| compound | space group | case | method | remark | result |
|---|---|---|---|---|---|
| amorphous 3:2:1 indium-gallium-zinc oxide | - | Ga atom (neighbours O at 1.86, 1.87, 1.99 and 2.04 Å; H at 1.67 Å; nearest metal Zn at 2.85 Å; 1.67 Å from the defect) at interstitial H (charge -1; as H on metal; nearest metals Ga at 1.7 Å, Zn at 1.7 Å, Ga at 2.4 Å, In at 2.9 Å and In at 2.9 Å) | r2SCAN ΔSCF | not checked against measurements; a learned potential made the glass; usually not the lowest form at this charge; without the cell's charged background, about 0.2 eV higher per unit of positive charge | core-level Ga 2p binding-energy shift (relative to its element's mean in the defect-free film) -0.31 eV |
| Si$_{0.5}$Ge$_{0.5}$(100) (2×1), H-capped on every dimer atom, with 0.8 nm⁻² of the H exchanged for F | - | recoil ejection of SiF from the surface, collective outward surface-normal kick of SiF, 2 Si-Si and 1 Si-Ge substrate bonds, Si 1.57 Å below the highest atom, 1.22 nm² cell, 0 K | r2SCAN+rVV10 on r2SCAN geometries | not checked against measurements | frozen-atom removal energy (to take neutral SiF far away with every atom frozen) 6.43 eV |
| low quartz (silica) | - | defect pair of the F interstitial and a Zr dopant on a Si site, charge 0, spin 1/2, about C1 symmetry, nucleus: Zr with 4 O at 1.91 to 2.16 Å and 1 F at 2.07 Å, part of the defect, 2.16 Å from the atom with the most spin | HSE06 | the isotropic part is numerically unsure by about 3 MHz; the isotropic part lacks core polarization | principal ⁹¹Zr hyperfine value (smallest in size) 12.9 MHz; principal ⁹¹Zr hyperfine value (middle in size) 16.0 MHz; principal ⁹¹Zr hyperfine value (largest in size) 16.8 MHz |
| heavily Si-doped AlN (P6₃mc) at a doping level of 6.7×10²⁰ cm⁻³ (1.39% of Al replaced) | - | periodic neutral doping, host r2SCAN lattice, single mirror plane at the site, without spin-orbit coupling | r²SCAN | not checked against measurements; another form is close in energy, and other methods may prefer it | band velocity relative to the undoped band's (corrected for the array's band folding, conduction band, at the level that one electron per dopant would reach) 0.97; spectral weight kept by the unfolded band (conduction band, at the level that one electron per dopant would reach) 93 %; share of the band on Si (conduction band, at the level that one electron per dopant would reach) 2.1 %; share of the band on the replaced atom before doping (conduction band, at the level that one electron per dopant would reach) 0.6 % |
| Si (silicon) | - | defect pair of substitutional Sn and substitutional Au, net charge +1, S = 1 spin state, roughly trigonal (C_3v) | DD-PBE0 on HSE06 geometries | the ground state is unsure | net spin on all the Au atoms 0.29 electrons; net spin on all the Si atoms 1.69 electrons; net spin on all the Sn atoms 0.02 electrons |
| amorphous Ga2O3 | - | O atom (bonded to 3 Ga; 3.81 Å from the defect) at an O vacancy (charge +2; the missing O was bonded to 2 Ga; nearest metals Ga at 2.5 Å, Ga at 2.9 Å, Ga at 3.2 Å, Ga at 3.4 Å and Ga at 3.6 Å) | LAK on r2SCAN geometries | such values missed their lab check; a learned potential made the glass; includes a lasting rearrangement of the glass | quadrupole coupling C_Q of ¹⁷O 5.71 MHz |
| Y$_2$O$_3$ glass | - | one He atom, lowest-energy interstitial site of one cell, centre 2.35 Å from the nearest pristine host atom, shortest contact with the host He···Y 2.45 Å, static configuration | r2SCAN+rVV10 | a learned potential made the glass | Bader charge of He -0.04 e; largest displacement of an atom of the glass 0.15 Å; strain energy of the glass 0.03 eV |
| ferroelectric orthorhombic hafnium oxide | - | defect pair of a Sc dopant on a Hf site and a C dopant on an O site, lowest-energy configuration for each charge state | HSE06 | not checked against measurements | relaxation volume (charge +3, Fermi level at the valence band top) 8.7 Å³; relaxation volume (charge +3, Fermi level at the conduction band bottom) 12.9 Å³; slope of the formation energy with tensile biaxial strain in the (001) plane (charge +3, Fermi level at the valence band top) -170 meV/%; slope of the formation energy with tensile strain under uniaxial stress along [100] (charge +3, Fermi level at the valence band top) -83 meV/% |
| the reaction Mo(cyclo[CCHCHCHCH])* → Mo* + cyclo[CCHCHCHCH]* on Mo/Si-terminated tetragonal MoSi2(110) | - | - | rev-vdW-DF2 | this method missed its lab check; DFT didn't follow the whole path | activation barrier from the adsorbed reactant 1.90 eV |
| tetragonal strontium titanate | - | defect pair of the H interstitial and a Na dopant on a Sr site, charge 0, atom: Sr with 1 H at 2.54 Å and 12 O at 2.62 to 2.94 Å, 2.5 Å from the defect | PBEsol ΔSCF on r2SCAN geometries | such values missed their lab check, which had only other elements | core-level Sr 3d binding-energy shift (relative to the perfect crystal) 0.04 eV |
| TiSi | Pnma | Zr migration by the vacancy mechanism, on Ti's site, paired with a vacancy of Ti, axes b < c < a, rich limits set by the pure elements or spontaneous vacancies, ignoring other compounds | RPBE on r2SCAN geometries | the same calculation in r2SCAN missed its lab check; diffusion in real samples may be far faster | activation energy of diffusion with equilibrium vacancies (Ti-rich) 6.29 eV; activation energy of diffusion with equilibrium vacancies (Si-rich) 4.81 eV |
| gaseous Zn(CH2Ph)Cl | - | name: (benzyl)chlorozinc | G0W0@ωB97X-D3(BJ)//ωB97X-D3(BJ) | not checked against measurements | binding energy of occupied level 2 (counted from the highest, with levels of like energy grouped) 9.3 eV; binding energy of occupied level 3 (counted from the highest, with levels of like energy grouped) 11.2 eV; binding energy of occupied level 4 (counted from the highest, with levels of like energy grouped) 11.4 eV; binding energy of occupied level 5 (counted from the highest, with levels of like energy grouped) 12.2 eV; binding energy of occupied level 6 (counted from the highest, with levels of like energy grouped) 12.7 eV; binding energy of occupied level 7 (counted from the highest, with levels of like energy grouped) 13.2 eV |
| amorphous Ga-Zn oxide (Ga:Zn = 2:1) | - | Ga atom (with a share of the trapped electrons; neighbours O at 1.85, 1.90 and 1.94 Å; H at 1.94 Å; nearest metal Ga at 2.45 Å; 1.68 Å from the defect) at an O vacancy holding one H (charge -1; as H on metal; the missing O was bonded to 3 Ga; nearest metals Ga at 1.7 Å, Ga at 1.8 Å, Ga at 2.2 Å, Zn at 2.9 Å and Ga at 3.1 Å) | r2SCAN ΔSCF | not checked against measurements; a learned potential made the glass; metals trap two of the electrons; without the cell's charged background, about 0.2 eV higher per unit of positive charge | core-level Ga 2p binding-energy shift (relative to its element's mean in the defect-free film) -0.38 eV |
| F on O's site in amorphous InGaZnO4 (cooled at 270 K/ps) | - | at an O site originally bonded to Ga at 1.84 Å, Zn at 2.05 Å, In at 2.14 Å, Zn at 2.18 Å | r²SCAN | a learned potential made the glass; not checked against measurements; one site in one model | Fermi level, counted upwards from the conduction band minimum, at which the ion takes two electrons and parts into a neutral O vacancy and a distant ion (charge +1) 0.60 eV |
| the transition state of the gas-phase protolysis Ni(EtCp)2 + N2H4 → Ni(NH2NH)(EtCp) + EtCpH | - | triplet path; EtCpH: 1-ethylcyclopentadiene | ωB97X-D3(BJ) | - | magnitude of the imaginary frequency 573 cm-1; total Hirshfeld charge on the first reactant's atoms 0.09 e; net spin population on the first reactant's atoms 1.89 |
| 4-atom zinc cluster on the bare (0001) face of β-Si$_3$N$_4$ | - | adsorption only, no surface reaction | r2SCAN+rVV10 | this method missed its lab check; the surface is metastable, as it has a lower form | energy of the heaped or upright form less the flat-lying form 0.43 eV |
| hydrogenated amorphous silicon carbide (SiC:H) with 42% H (modelled as Si40C44H60) | - | reaction Si-CH3 + CH3OH → Si-OCH3 + CH4 of one molecule with one Si-CH3 bond, at one 1.86 Å bond picked as typical, with the attacked Si bonded to 4 C, and the leaving C to 3 H and 1 Si at angles of 107°, 113° and 114° to the bond | transition-state theory on r2SCAN+rVV10 | not checked against measurements; the glass is a bond-switching model; may be several orders of magnitude too high; no tunnelling or back reaction | log10 of the rate constant in s⁻¹ (once the molecule is beside the bond, 25 °C) -29.2; log10 of the rate per bond in s⁻¹ (in equilibrium with the gas at 1 bar, 25 °C) -44.1 |
| amorphous indium gallium oxide with an atomic In:Ga ratio of 1:2 | - | Ga atom (bonded to 4 O; 3.96 Å from the defect) at an O vacancy (charge +2; the missing O was bonded to 1 In and 2 Ga; nearest metals In at 2.4 Å, Ga at 2.5 Å, Ga at 2.6 Å, Ga at 2.8 Å and Ga at 3.2 Å) | HSE06 on r2SCAN geometries | such values missed their lab check; a learned potential made the glass; includes a lasting rearrangement of the glass | quadrupole coupling C_Q of ⁷¹Ga 18.7 MHz |
| reaction Co(EtCp)2* → Co(cyclo[C(CHCH3)CHCHCHCH])(EtCp)* + H* on Si-terminated CoSi2(111) precovered with 8.1 H per nm² | - | supercell area of 1.49 nm² | optB88-vdW//rev-vdW-DF2 | the same calculation in rev-vdW-DF2 missed its lab check on clean surfaces' barriers; the layer has a lower arrangement that the search missed | activation barrier from the adsorbed reactant 1.23 eV |
| amorphous 5:1:6 indium-gallium-zinc oxide | - | O atom (bonded to 1 Ga and 2 Zn at 1.84 to 1.98 Å), undefected host, quenched structure no. 6 | r²SCAN | such values missed their lab check; a learned potential made the glass | quadrupole coupling C_Q of ¹⁷O 5.15 MHz; field-gradient asymmetry η 0.81 |
| amorphous indium zinc oxide with an atomic In:Zn ratio of 1:5 | - | In atom (bonded to 4 O; to 5 O without the defect; 2.42 Å from the defect) at an O vacancy (charge +2; the missing O was bonded to 2 In and 2 Zn; nearest metals In at 2.4 Å, In at 2.5 Å, Zn at 2.6 Å, Zn at 2.6 Å and Zn at 3.4 Å) | HSE06 on r2SCAN geometries | such values missed their lab check, which had only other elements; a learned potential made the glass | quadrupole coupling C_Q of ¹¹⁵In -310 MHz |
| Ti(CH$_3$)Cl$_3$* dissociation to Ti(CH$_3$)Cl$_2$* + Cl* over H-precovered (17.6 nm⁻²), Si-terminated C54-TiSi$_2$(111) | - | supercell area of 1.36 nm² | rev-vdW-DF2 | this method missed its lab check on clean surfaces' barriers; the surface itself rearranges; the layer rearranges into a higher form than its reference, and a lower one may exist; it may split as it lands; the layer has a lower arrangement that the search missed; the barrier may be far too high, as the path may not begin at the reactant's lowest pose; the saddle has no imaginary mode on a rigid slab; the search may have missed a lower arrangement of the layer; may include a further rebuilding of the surface | activation barrier from the adsorbed reactant 1.08 eV |
| N_O defect near the interface between amorphous SiO$_2$ and the amorphous InGaZnO$_4$ beneath it | - | layer: amorphous SiO$_2$, distance from interface 1: 5.5 Å, bonded atoms: 2 Si | HSE06 | one site in one model; a metastable level; this method missed its lab check; includes rebonding | mass-weighted displacement ΔQ between the charge states (+1/0) 15.1 amu^½ Å |
| AlN (aluminum nitride) | - | Re dopant on an Al site, M$_{tot}$ = 1 μ_B at q = +3, M$_{tot}$ = 2 μ_B at q = +2 | DD-r2SCAN | - | mass-weighted displacement ΔQ between the charge states (+3/+2) 1.15 amu^½ Å; largest displacement of an atom between the charge states (+3/+2) 0.08 Å |
| free-standing Hf$_{0.5}$Zr$_{0.5}$O$_2$ slab (parent phase: polar orthorhombic Pca21, orientation: (011), cation layers: 8) | - | -3% in-plane biaxial strain, no adsorbates, polar axis along [001], Hf and Zr on alternating planes | r2SCAN+rVV10 | not checked against measurements; it may have no barrier to the lower form; only metastable; the k-mesh can miss a band edge | electron affinity (from the bulk band edge, polarization's positive face) 1.95 eV; electron affinity (from the bulk band edge, polarization's negative face) 3.40 eV |
| manganese occupying aluminum sites at a Σ7 (321)/[$\bar{1}$11] symmetrical tilt boundary in RuAl with the CsCl structure | - | solute coverage of 1.0 nm⁻² | r2SCAN + Landauer transport | this method missed its lab check on pure metals' clean boundaries; the solute hardly binds there; the solute's site lies off the boundary plane; what a magnetic solute adds depends strongly on the functional; may not be converged | specific resistance of one spin channel alone (spin up) 2.59 fΩ m²; specific resistance of one spin channel alone (spin down) 2.62 fΩ m² |
| GaN (gallium nitride) | - | defect pair of a Mn dopant on a Ga site and a F dopant on a N site, charge +1, spin 5/2, about Cs symmetry, nucleus: Ga with 4 N at 1.91 to 1.97 Å, 3.2 Å from the atom with the most spin, mean of 2 alike | r2SCAN on HSE06 geometries | - | quadrupole coupling eQVzz/h of ⁶⁹Ga 8.69 MHz; net spin on the atom (in its Voronoi cell) 0.009 electrons |
| one boron atom introduced into the amorphous W$_2$N structure | - | mean of the values at each cell's most stable position | r²SCAN | a most stable site has a host atom moved to another place, and a lower one may have been missed; a learned potential made the glass | distance from B to the nearest host atom 2.17 Å; coordination number of B 7 |
| clean (110) surface of rutile-phase TiO$_2$ following HBr adsorption to a coverage of 5.2 molecules/nm² | - | reaction HBr(g) → HBr(surface, split or whole), 1.15 nm² supercell | HSE06//r2SCAN+rVV10 | not checked against measurements; a rebuilt layer, which a real surface needn't reach; sensitive to the slab's thickness | mean reaction energy (from zero up to this coverage) -0.75 eV; mean reaction energy (from 3.5 per nm² up to this coverage) -0.25 eV |
| Ta$_2$C (tantalum hemicarbide) | #164 | interstitial Na ($\mathrm{Na_{i}}$) diffusion | r²SCAN | - | Bader charge of Na (at the transition state) 0.63 e; magnetic moment of Na (at the transition state) 0 μB; relaxation volume (at the transition state) 17.8 Å³; shortest Na-Ta distance (at the transition state) 2.18 Å; shortest Na-C distance (at the transition state) 2.37 Å |
| reaction Ir(MeCp)(chd)* → Ir(cyclo[C(CH2)CHCHCHCH])(chd)* + H* on Ir(211) precovered with 7.7 O per nm² | - | 1.82 nm² cell, chd: 1,3-cyclohexadiene | harmonic transition-state theory on rev-vdW-DF2 | this method missed its lab check on clean surfaces' barriers; may be too fast, as any rise to the separated fragments isn't counted | log10 of the reaction probability per collision from the gas (300 °C, if the layer doesn't block it) 0.0 |
| COOH on ruthenium(10$\bar{1}$5) with a chd precoverage of 1.2 per nm² | - | 1.69 nm² cell, chd: 1,3-cyclohexadiene | RPBE//rev-vdW-DF2 | the same calculation in rev-vdW-DF2 missed its lab check on clean surfaces; the clean surface's cell may differ in width | change in adsorption energy from the clean surface (positive if weaker) 0.08 eV |